Formula	Symmetry	Case	Method	Remark	Result	measured
Zr3HfCN3	I4mm, no. 107	-	r2SCAN	-	formation energy per atom -1.76 eV atom⁻¹	-
Cd2GeSiBi4	I-4, no. 82	-	PBEsol	-	D(E) averaged from about 0.2 eV below to about 0.2 eV above E_F 0.093 states/eV per atom; polycrystalline shear modulus in the Voigt-Reuss-Hill approximation 14.16 GPa; VRH Young's modulus 38.09 GPa; elastic tensor component C11 54.38 GPa; elastic tensor component C12 35.36 GPa; elastic tensor component C13 34.69 GPa	-
BaHfAs2O8	C2/m, no. 12	-	TASK	doubtful	electron band mass 0.94 m_e	-
MgAl2O4 spinel	Fd-3m	-	GAM	-	formation energy per atom -2.41 eV atom⁻¹	formation enthalpy = -553.1 kcal/mol (spinel, 298.15 K, equilibrium)
InGaBP3	P63mc, no. 186	-	r2SCAN+rVV10	-	atomic volume 18.8 Å³ per atom	-
Cu2HfSe3	P21/m	-	HSE06	-	computed energy gap 1.08 eV	-
RbCd4P2Sb	R-3m, no. 166	same cell size and shape as RbCd4P2As	MACE-MPA-0 (machine-learned potential)	without LO-TO splitting	highest-frequency Γ mode without LO–TO splitting 254 1/cm	-
Sn4CGe3	P3m1, no. 156	-	PET-OMAD-S (machine-learned potential)	-	atomic volume 24.9 Å³ per atom	-